Simulation summary

[PBE0-D3(BJ) on r²SCAN+rVV10 geometries] amorphous Al2O3, reaction Al-O + H2O → Al-OH + H-O of one molecule with one Al-O bond, at one 1.79 Å bond picked as typical, with the attacked Al bonded to 4 O, and the leaving O to 3 Al at angles of 125° and 134° to the bond (remark: barely checked against measurements; a learned potential made the glass; other bonds change too; probably about 0.2 eV too low, to judge by coupled cluster on molecules; the search is unsure in glasses with a metal; includes the molecule's move from another atom, where it may react more easily; the attacked bond doesn't fully break): activation energy relative to the molecule's lowest-energy state next to the bond = 2.02 eV
[r²SCAN+rVV10] methylated a-SiO2 representing SiOCH, with surface densities of 2.8 nm⁻² for Si-CH3 and 1.4 nm⁻² for OH, reaction OH* + imidazole → N2C3H3* + H2O, cell footprint 1.45 nm² (remark: this method missed its lab check on barriers; one patch of a glass that a learned potential made; the slab may have a lower form): activation energy from the adsorbed state = 2.40 eV, saddle-point energy relative to the isolated reactants = 1.32 eV
[r²SCAN+rVV10] Si(111) with hydrogen termination, reaction SiH3(g) + H* → SiH4(g) (abstraction by a radical) at a surface Si atom, calculated in a cell of 1.15 square nanometers (remark: this method missed its lab check on barriers; no saddle was found): activation barrier (from the start of the path) = 0.00 eV, overall E_a (max. rise from any state to a later state, incl. desorption) = 0.14 eV
[HSE06-D3(BJ)//r²SCAN+rVV10] Ge(110) surface covered with adsorbed hydrogen, reaction SiCl2(g) + H* → SiHCl2* (insertion in a surface bond) at a surface Ge atom, cell cross-section 1.36 nm² parallel to the surface (remark: not checked against measurements): activation barrier relative to the adsorbed state = 0.68 eV, energy of the transition state above the separated reactants = -0.08 eV, barrier for the reverse reaction = 2.13 eV
[RPBE//r²SCAN+rVV10] bare (100) face of TiN, reaction pyridine → C5H4N* + H* (by C-H scission, with the H going to the surface's N), cell footprint 1.16 nm² (remark: r2SCAN+rVV10 missed its lab check on barriers; its electronic state is in doubt): activation energy from the adsorbed state = 0.66 eV, saddle-point energy relative to the isolated reactants = 1.15 eV
[rev-vdW-DF2//r²SCAN+rVV10] (001) SnF4, ligand transfer F* + TiCl4 → Cl* + TiFCl3, which hands Cl to a top Sn atom (originally bonded to 6 F), simulation cell with a 1.65 nm² cross-section parallel to the surface (remark: r2SCAN+rVV10 missed its lab check on barriers): activation barrier relative to the adsorbed state = 0.27 eV, ΔE_TS (relative to the separated reactants) = 0.02 eV, energy barrier of the back reaction from the adsorbed products = 0.93 eV, overall activation barrier including product desorption (maximum energy increase from any state to a subsequent one) = 0.36 eV
[ωB97M-V//r²SCAN+rVV10] a-HfO2 (6.7 OH/nm²), reaction Hthd → thd* + H* (by O-H scission; Hthd = 2,2,6,6-tetramethyl-3,5-heptanedione (enol)), cell footprint 2.39 nm² (remark: r2SCAN+rVV10 missed its lab check on barriers; a lower path may exist; an unconfirmed saddle; one patch of a glass that a learned potential made; other bonds change too): activation energy from the adsorbed state = 0.02 eV, saddle-point energy relative to the isolated reactants = -1.74 eV
[r²SCAN+rVV10] otherwise H-covered Ge0.875Sn0.125(001)-2×1, strained to the lattice of Ge (−1.9%), reaction SiHCl3(g) → SiHCl2* + Cl* (dissociative adsorption) at the two atoms of one dimer (bare Ge and bare Ge), 2.56 nm² cell (remark: this method missed its lab check on barriers; a barrierless path may exist; one random arrangement of the alloy): activation barrier relative to the adsorbed state = 0.42 eV, energy of the transition state above the separated reactants = 0.03 eV, barrier for the reverse reaction = 1.55 eV, overall reaction barrier, maximum energy rise from any state to a subsequent state = 0.42 eV
[rev-vdW-DF2//r²SCAN+rVV10] beta-Si3N4 (0001) surface, 6.0 NH2/nm² + 6.0 NH/nm², reaction N-H* + B2H6 → N-B2H5* + H2 (first ligand exchange), cell cross-section 1.50 nm² parallel to the surface (remark: r2SCAN+rVV10 missed its lab check on barriers; a higher saddle may lie on the way; other bonds change too; the saddle covers only a later part of the step): activation energy from the start of the reaction path = 1.60 eV, energy of the transition state above the separated reactants = 0.83 eV, reverse barrier height with respect to the products in their adsorbed state = 1.64 eV
[RPBE//r²SCAN+rVV10] W(110) with 5.3 Cl per nm² on its terrace, etch step *WOCl + *Cl → WOCl2(g) (the W is an adatom, and takes Cl from the terrace), 1.13 nm² cell (remark: not checked against measurements): energy barrier = 0.59 eV, energy barrier of the back reaction from the adsorbed products = 0.13 eV
[r²SCAN+rVV10] Si30C10O55H30 supercell representing OSG (SiCOH) with 1 terminal methyl per 3 Si, reaction Si-O + HF → Si-F + H-O of one molecule with one Si-O bond, at the bond with the lowest TS energy found (remark: barely checked against measurements; the glass is a bond-switching model; probably about 0.2 eV too low, to judge by coupled cluster on molecules): activation energy relative to the molecule's lowest-energy state next to the bond = 0.93 eV
[rev-vdW-DF2//r²SCAN+rVV10] otherwise unpassivated Si(001)-(2×1), reaction CH3* + H* → CH4(g) (recombinative desorption) at neighbouring atoms of two dimers in one row (Ge-CH3 and Ge-H), cell cross-section 2.36 nm² parallel to the surface (remark: r2SCAN+rVV10 missed its lab check on barriers; the reference surface relaxed to a lower form): activation energy E_a = 1.93 eV, reverse barrier height with respect to the products in their adsorbed state = 1.71 eV
[RPBE//r²SCAN+rVV10] clean Cu(111), reaction SiMe2(nBu)(NMe2) → C8H20NSi* + H* (by C-H scission; SiMe2(nBu)(NMe2) = butyl(dimethylamino)dimethylsilane), cell footprint 1.48 nm² (remark: r2SCAN+rVV10 missed its lab check on barriers; a lower path may exist): activation energy from the adsorbed state = 1.58 eV, saddle-point energy relative to the isolated reactants = 2.56 eV
[r²SCAN+rVV10] (110) face of rutile TiO2 without adsorbates, etch step CH3Cl(g) → CH3 (on 1 O) + Cl (on 1 Ti) (CH3Cl breaking its C-Cl bond), simulation cell with a 1.15 nm² cross-section parallel to the surface (remark: not checked against measurements; sensitive to the slab's thickness): activation barrier relative to the adsorbed state = 1.70 eV, ΔE_TS (relative to the separated reactants) = 0.99 eV, reverse activation barrier, E_a,rev = 2.36 eV, overall activation energy, taken as the largest climb from any state to a later one = 1.70 eV
[r²SCAN+rVV10] O(2×2)/Ru(0001) (θ = 0.25 ML, hcp hollow), reaction H2S → SH* + H* (dissociative adsorption), cell cross-section 1.01 nm² parallel to the surface (remark: this method missed its lab check on barriers): activation barrier relative to the adsorbed state = 0.44 eV, energy of the transition state above the separated reactants = -0.97 eV, barrier for the reverse reaction = 0.21 eV
[optB88-vdW//r²SCAN+rVV10] amorphous WO3 with 4.1 OH per nm² (a model of tungsten's native oxide), reaction Ru(PhEt)(Et-chd) → Ru(PhEt)* + Et-chd (Ru(PhEt)(Et-chd) = (1-ethyl-1,4-cyclohexadiene)(ethylbenzene)ruthenium), 1.46 nm² cell (remark: r2SCAN+rVV10 missed its lab check on barriers; a lower path may exist; an electron probably moves on adsorption; crowded by its periodic images; from a constrained structure, not a true saddle; may be too low, as electrons probably enter the slab's coarsely sampled conduction band; one patch of a glass that a learned potential made; the adsorbed molecule is an ion): activation energy from the adsorbed state = 1.01 eV
[rev-vdW-DF2 on r²SCAN+rVV10 geometries] amorphous silicon oxycarbide with 9% C and no H (modelled as Si42C10O64), reaction Si-C + NH3 → Si-NH2 + H-C of one molecule with one Si-C bond, at one 1.97 Å bond picked as typical, with the attacked Si bonded to 3 O and 1 C, and the leaving C to 4 Si at angles of 100°, 110° and 111° to the bond (remark: barely checked against measurements; the glass is a bond-switching model; other bonds change too; probably about 0.2 eV too low, to judge by coupled cluster on molecules; includes the molecule's move from another atom, where it may react more easily): activation energy relative to the molecule's lowest-energy state next to the bond = 2.00 eV
[rev-vdW-DF2//r²SCAN+rVV10] strained H/GaN(0001) (ε_∥ = −1.5%, H-covered away from the active site), reaction NH2* + H* → NH3(g) (recombinative desorption) at two neighbouring top atoms (Ga-NH2 and Ga-H), 75% H coverage of the top-layer atoms, lateral cell area 1.02 nm² (remark: r2SCAN+rVV10 missed its lab check on barriers; the surface rearranged as it relaxed): activation energy E_a = 1.51 eV, reverse barrier height with respect to the products in their adsorbed state = 0.45 eV, effective energy barrier including the desorption step (largest climb from any state to any later state) = 2.71 eV
[RPBE//r²SCAN+rVV10] otherwise H-terminated 4H-SiC(0001) with bilayer steps, reaction SiCl3CH3(g) → SiCl2CH3* + Cl* (dissociative adsorption; SiCl2CH3 goes to the C atom and Cl to the Si atom) at an atom of a step's edge and the lower terrace's nearest (bare C and bare Si), cell cross-section 2.62 nm² parallel to the surface (remark: r2SCAN+rVV10 missed its lab check on barriers): activation barrier relative to the adsorbed state = 0.29 eV, energy of the transition state above the separated reactants = 0.82 eV, barrier for the reverse reaction = 1.60 eV, overall reaction barrier, maximum energy rise from any state to a subsequent state = 0.82 eV
[ωB97M-V//r²SCAN+rVV10] a-Si2N2O surface with 1.7 NH2 nm⁻², 3.4 OH nm⁻² and 3.4 NH nm⁻², reaction O-H* + Ru(EtCp)2 → O-Ru(EtCp)* + EtCpH (Ru(EtCp)2 = bis(ethylcyclopentadienyl)ruthenium), cell footprint 1.18 nm² (remark: r2SCAN+rVV10 missed its lab check on barriers; its edge-sharing tetrahedra may be unusually reactive; one patch of a glass that a learned potential made; the slab has a lower form): activation energy from the adsorbed state = 2.50 eV, saddle-point energy relative to the isolated reactants = 1.44 eV
[rev-vdW-DF2//r²SCAN+rVV10] AlN(0001) (3 NH2 + 1 NH3 on every four surface Al atoms) with the surface product of N-H* + MoOCl4 → N-MoOCl3* + HCl, reaction MoOCl3* + H2 → MoHOCl2* + HCl, cell footprint 1.00 nm² (remark: not checked against measurements; the polar slab has an unscreened field; the precursor's own reaction is doubtful; the reference surface relaxed to a lower form): activation energy from the adsorbed state = 0.89 eV, saddle-point energy relative to the isolated reactants = 0.82 eV, reaction energy with the products still adsorbed, referenced to the separated reactants = 0.82 eV, reaction energy including product desorption, relative to the separated reactants = 1.35 eV, gaseous product desorption energy = 0.53 eV
[r²SCAN+rVV10] fluorinated β-Ga2O3(010), with 2.9 terminal F and 8.7 bridging F per nm², etch step *GaF3 + HCl(g) → *GaF3-Cl + H (on 1 O) (HCl splitting its H-Cl bond), computational cell spanning 1.37 nm² in the surface plane (remark: not checked against measurements; the surface is metastable, as it has a lower form): activation barrier relative to the adsorbed reactants = 1.48 eV, ΔE_TS vs. isolated reactants = 0.73 eV
[r²SCAN+rVV10] amorphous SiO2 with one OH group to six Si (modelled as Si36O75H6), reaction Si-OH + HF → Si-F + H2O of one molecule with one Si-OH bond, at one 1.62 Å bond picked for a low transition state, with the attacked Si bonded to 4 O, and the leaving O to 1 H and 1 Si at an angle of 122° to the bond (remark: barely checked against measurements; the glass is a bond-switching model; probably about 0.2 eV too low, to judge by coupled cluster on molecules; the highest of 2 saddles): activation energy relative to the molecule's lowest-energy state next to the bond = 0.90 eV